Within HSE06 on r2SCAN geometries, a Zn atom (bonded to 4 O; 3.32 Å from the defect) at interstitial H (charge -1; as H on metal; nearest metals Zn at 1.8 Å, In at 1.8 Å, In at 2.7 Å, Zn at 3.3 Å and Zn at 3.3 Å) in amorphous In-Ga-Zn oxide (In:Ga:Zn = 3:2:1) (remark: such values missed their lab check; a learned potential made the glass; usually not the lowest form at this charge) is found to have a ⁶⁷Zn NMR quadrupolar coupling parameter C_Q of 9.0 MHz. An N atom (in a molecule with no bond to the surface; bonded to C and Mo; one of 2 alike) of intact adsorbed Mo(NtBu)2(NMe2)2 on OH-terminated α-cristobalite SiO₂(101) bearing 4.9 single Si–OH groups per square nanometer (coverage = 0.61/nm2) was studied in r2SCAN+rVV10, where its bond distance R(N–C) equals 1.44 Å, its bond distance R(N–Mo) equals 1.74 Å and its height h above the top non-H atom of the adsorbate-free slab equals 4.5 Å. An ordered monolayer of C6H6O (R-OH → RO* + ½ H2, R = phenyl) on clean Ir(111) (coverage 5.24 molecules nm⁻², 2 per surface cell) was studied in rev-vdW-DF2 (remark: not checked against measurements; a thicker slab probably binds a little more strongly), where its ΔE_rxn per molecule (vs uncoated surface + gas, negative if favourable) equals -0.21 eV and its ΔE_rxn per unit area (vs uncoated surface + gas, negative if exothermic) equals -1.1 eV/nm². The adsorbed product of the step AlMe3 → AlMe2* + Me* on clean Cu(100) (coverage = 0.99/nm2) was studied in r2SCAN on r2SCAN+rVV10 geometries (remark: the product may have lower forms), where its surface work function in the presence of the adsorbate equals 4.27 eV. Within r2SCAN on r2SCAN+rVV10 geometries, a C atom (bonded to H, 2 C and Zr; one of 5 alike) of intact adsorbed ZrCp(NMe2)3 on bare Ge(100), with buckled dimers (p(2×2)) (coverage 0.78 per nm²) (remark: less sure, as electrons probably drifted into a level that the hole pulls down) is found to have a QTAIM charge of C in the presence of the core hole, including the hole's charge of -1.27 e and a screening electrons gained by the adsorbate with the core hole (Bader count, which overstates charge transfer) of 0.28. Within PBE0-D3(BJ)//ωB97X-D3(BJ), the gas-phase ligand exchange BBr3 + Al(N(CH3)2)3 → BBr2N(CH3)2 + Al(N(CH3)2)2Br (remark: not checked against measurements) is found to have an enthalpy change from reactants to products at 298 K of -162.9 kJ mol⁻¹. Within PBE0-D3(BJ)//ωB97X-D3(BJ), the reaction of WBr₄F with HF to form WBr₃F₂ and HBr in the gas phase (remark: the same calculation in ωB97M-V missed its lab check on transition metals' reaction enthalpies; strong spin-orbit coupling is left out) is found to have an enthalpy change from reactants to products at 298 K of -6.3 kJ mol⁻¹. A Ga atom (bonded to 4 O; 3.03 Å from the defect) at an O vacancy (charge +2; the missing O was bonded to 3 Ga; nearest metals Ga at 2.4 Å, Ga at 2.7 Å, Ga at 2.8 Å, Ga at 3.0 Å and Ga at 3.0 Å) in amorphous Ga₂O₃ was studied in r2SCAN (remark: not checked against measurements; a learned potential made the glass; without the cell's charged background, about 0.2 eV higher per unit of positive charge; with the core hole its sign may differ), where its ΔEB(Ga 1s, initial state) with respect to the pristine-film Ga average equals -0.27 eV and its Ga 1s binding energy shift in the initial-state approximation, relative to the same atom without the defect equals -0.19 eV. Within DD-PBE0 on HSE06 geometries, N on P's site next to Si on Ga's site in zinc-blende GaP (F-43m) (charge 0, spin 1/2, about Cs symmetry, nucleus: Ga with 4 P at 2.35 to 2.42 Å, 4.08 Å from the atom with the most spin) (remark: probably depends on the cell's size; rough, as it's sensitive to the k-mesh; the isotropic part lacks core polarization) is found to have an isotropic hyperfine parameter a(⁶⁹Ga) of 76.7 MHz and an anisotropic part (A∥ − a_iso)/2 of the ⁶⁹Ga hyperfine interaction of 2.57 MHz. Within r2SCAN, an added Cl atom in LuAl₃ (Pm-3m) (on an Al site, having kicked out the Al atom) (remark: not checked against measurements; a host atom left its site as it relaxed; may not be converged with the cell's size) is found to have a relative formation energy of Cl (most stable site = 0) under extreme Al-rich conditions, at which a native defect forms at no energy cost of 1.38 eV, a relative formation energy of Cl (most stable site = 0) under extreme Lu-rich conditions, at which a native defect forms at no energy cost of 1.79 eV and a formation energy above that of the most favorable Cl site, for chemical potentials at the middle of their allowed range of 1.29 eV. An In atom (bonded to 5 O and 1 H; to 7 O without the defect; 2.06 Å from the defect) at an O vacancy with one H 2.9 Å away (charge -1; as H on metal; the missing O was bonded to 2 In and 2 Ga; the metals nearest to the vacant site are Zn at 0.9 Å, In at 2.2 Å, In at 2.4 Å, Ga at 2.6 Å and Zn at 3.4 Å) in non-crystalline In–Ga–Zn oxide with [In]:[Ga]:[Zn] = 2:3:1 was studied in r2SCAN (remark: such values missed their lab check, which had only other elements; a learned potential made the glass; metals trap two of the electrons, and in HSE06 such forms are almost never as stable as charge +1), where its nuclear quadrupole interaction constant C_Q(¹¹⁵In) equals 146 MHz and its quadrupole asymmetry parameter η equals 0.81. The reaction B(C2H5)3(g) → B(C2H5)2* + C2H5* (dissociative adsorption; B(C2H5)2 goes to the N atom and C2H5 to the Ga atom) at two bonded surface atoms (bare Ga and bare N) on pristine (11-20) facet of GaN (cell area 1.14 nm²) was studied in transition-state theory on r2SCAN+rVV10 (remark: this method missed its lab check on barriers), where its log10 of the first-order rate constant in s⁻¹ for barrier crossing from the adsorbed state at 700 °C equals 11.0, its log10 of the first-order rate constant in s⁻¹ for barrier crossing from the adsorbed state at 900 °C equals 11.4 and its log10 of the first-order rate constant in s⁻¹ for barrier crossing from the adsorbed state at 1100 °C equals 11.7. An N atom (bonded to 2 C and Si; one of 2 alike) of intact adsorbed SiH(NMe2)3 on bare (110) face of GaAs (coverage = 0.74/nm2) was studied in r2SCAN+rVV10, where its bond distance R(N–C) equals 1.46 Å, its bond distance R(N–Si) equals 1.70 Å and its height h above the top non-H atom of the adsorbate-free slab equals 3.2 Å. Ga on As's site near the interface of pseudomorphic Al0.25Ga0.75As on GaAs(001) (0.9 Å into the GaAs from interface 1, at a site bonded to 4 Ga, Fermi level at the VBM of GaAs, against α-Ga and grey As) was studied in r2SCAN (remark: one site in one model; not checked against measurements), where its formation energy, charge state -2 equals 3.15 eV. one excess Fe atom in methyl-terminated silicate glass (SiCOH) having 2 methyl groups per 3 Si atoms (energetically preferred site of each cell, arithmetic mean over cells) was studied in PBEsol on r2SCAN geometries (remark: not checked against measurements; the glass is a bond-switching model), where its trap level Et − Ev (0/−1) equals 4.59 eV. Within r2SCAN, a Ga atom (neighbours O at 1.83, 1.83, 1.87 and 1.94 Å; nearest metal In at 3.20 Å) in amorphous indium gallium oxide with an atomic In:Ga ratio of 2:1 (sample 7, generated by quenching, no defect introduced) (remark: not checked against measurements; a learned potential made the glass) is found to have a ΔEB(Ga 1s, initial state) with respect to the pristine-film Ga average of 0.04 eV.